Simulation summary

orthorhombic Hf1 O1 Ti2 (021) (#65) was studied in r2SCAN, where its γ_surf equals 2.12 J m⁻².
cubic La2 O7 Re2 (211) (#227) was studied in r2SCAN, where its γ_surf equals 1.14 J m⁻².
hexagonal Fe3 Si2 Y1 (11-21) (#191) was studied in r2SCAN, where its γ_surf equals 1.93 J m⁻².
The (1-10) surface of Cs8VAs14O3F (P1) was studied in r²SCAN+rVV10 (remark: perhaps lowered by a distortion), where its γ_surf equals 0.20 J m⁻².
Within r²SCAN+U, monoclinic Fe2 Ni1 O4 (001) (#12) is found to have a γ_surf of 1.29 J m⁻².
orthorhombic Sb1 Te2 Y2 (100) (#72) was studied in r2SCAN, where its γ_surf equals 0.54 J m⁻².
Within r2SCAN, the (111) surface of Cs4(CN)Cl3 (Aem2) is found to have a γ_surf of 0.17 J m⁻².
Within r2SCAN, orthorhombic Al1 Mn1 Th1 (110) (#74) is found to have a γ_surf of 1.49 J m⁻².
Within r2SCAN, tetragonal Ge (312) (#88) is found to have a γ_surf of 0.73 J m⁻². In experiments on Ge (Fd-3m), the surface energy is 1.06 J/m² ({111} implied).
Within r2SCAN, the (110) surface of NaBaBO3 (C2/m) is found to have a γ_surf of 0.73 J m⁻².
Within r2SCAN, the (011) surface of Y2Fe3RhGe4 (Ibam) is found to have a γ_surf of 1.40 J m⁻².
cubic Ca2 Cr1 H6 (110) (#225) was studied in r2SCAN, where its γ_surf equals 0.70 J m⁻².